Calculated properties

According to PBE+D4, cubic Al4HgMgO8 [F-43m, cubic] has a hole mass (harmonic mean over directions) of 0.895 m_e.

At the GLLB-SC level, tetragonal SrTiO3 [I4/mcm] (remark: doubtful) shows a hole mass (harmonic mean over directions) of 1.669 m_e.

At the DFT-PBE level, rhombohedral AlLaSc2O6 [R3, rhombohedral] (pressure: 12 GPa) shows a hole mass (harmonic mean over directions) of 1.875 m_e.

According to r2SCAN+D4, monoclinic Ga6Se5S [Cm, monoclinic] has a hole mass (harmonic mean over directions) of 0.338 m_e.

At the WC level, ScPb2NbO6 [Amm2] shows a hole mass (harmonic mean over directions) of 0.596 m_e.

According to mBJ, B2NP [Pmm2] (at 1 GPa) has a hole mass (harmonic mean over directions) of 0.541 m_e.

At the DFT-r2SCAN level, tetragonal SnHf3O8 [P-4m2, tetragonal] (remark: doubtful) shows a hole mass (harmonic mean over directions) of 1.796 m_e.

According to DFT-PBEsol, tetragonal InAl2YN4 [I-4m2, tetragonal] has a hole mass (harmonic mean over directions) of 0.357 m_e.

At the DFT-r2SCAN level, alpha-cristobalite SiO2 [P41212] (+2.4% uniaxial strain along [100], other dimensions held) shows a hole mass (harmonic mean over directions) of 1.789 m_e, an energy relative to the unstrained cell of 1.073 meV/atom and a uniaxial stress, positive in tension of 1.325 GPa.

According to DFT-PBE, Lu4O3S3 [Cm] (remark: doubtful) has a hole mass (harmonic mean over directions) of 0.873 m_e.

At the r2SCAN+SOC level, YInF6 [P4/mmm] (remark: doubtful) shows a hole mass (harmonic mean over directions) of 3.596 m_e.

According to DFT (LDA), tetragonal TiZrPb2O6 [P4/mmm, tetragonal] (pressure: 6 GPa) has a hole mass (harmonic mean over directions) of 0.375 m_e.

At the DFT-PBEsol level, tetragonal Zr2LaKO6 [P4/mmm, tetragonal] (pressure: 2.5 GPa) (remark: doubtful) shows a hole mass (harmonic mean over directions) of 1.610 m_e.

At the GLLB-SC level, an ultrathin sheet of ordered W0.5Mo0.5Se2 (biaxially strained in plane by +0.5%) shows a hole mass (harmonic mean over directions) of 0.519 m_e.

At the TPSS level, monoclinic SnGe2O6 [C2, monoclinic] ((001)-plane biaxial strain: -1.2%) (remark: doubtful) shows a hole mass (harmonic mean over directions) of 6.160 m_e.

At the DFT-PBE level, trigonal Al6PAs3Sb2 [P3m1, trigonal] ((10-10)-plane biaxial strain: +0.8%) (remark: doubtful: the gap is so narrow that the bands may be inverted) shows a hole mass (harmonic mean over directions) of 0.252 m_e.

At the DFT (LDA) level, tetragonal SnTiCs4Cl12 [P4/mmm, tetragonal] (pressure: 0.5 GPa) (remark: doubtful) shows a hole mass (harmonic mean over directions) of 1.405 m_e.

At the DFT-PBEsol level, orthorhombic BiY3O4Se2 [Amm2, orthorhombic] ((010)-plane biaxial strain: -1%) shows a hole mass (harmonic mean over directions) of 0.593 m_e, an energy relative to the unstrained cell of 2.141 meV/atom and a mean in-plane stress, positive in tension of -1.853 GPa.

According to rev-vdW-DF2, Mo2Se3Te [P3m1] has a hole mass (harmonic mean over directions) of 1.263 m_e.

At the r2SCAN+rVV10 level, orthorhombic GaAlAsP [Pmm2, orthorhombic] ((010)-plane biaxial strain: +1.2%) shows a hole mass (harmonic mean over directions) of 0.245 m_e, an energy relative to the unstrained cell of 3.420 meV/atom and a mean in-plane stress, positive in tension of 2.107 GPa.

According to DFT-PBEsol, NaLi3H8N4 [C2] (at 4.5 GPa) has a hole mass (harmonic mean over directions) of 3.338 m_e.

According to DFT-PBEsol, monoclinic ordered In0.5Ga0.5N [Cm, monoclinic] (-1.5% uniaxial deformation along [010]) (remark: doubtful: the gap is so narrow that the bands may be inverted) has a hole mass (harmonic mean over directions) of 0.139 m_e.

According to rev-vdW-DF2, SnGeSe2 [Pmn21] (+1.6% biaxial strain in the (010) plane) has a hole mass (harmonic mean over directions) of 0.262 m_e, an energy relative to the unstrained cell of 3.031 meV/atom and a mean in-plane stress, positive in tension of 1.218 GPa.

At the DFT-PBEsol level, rhombohedral BAlAsSb [R3m, rhombohedral] shows a hole mass (harmonic mean over directions) of 0.216 m_e.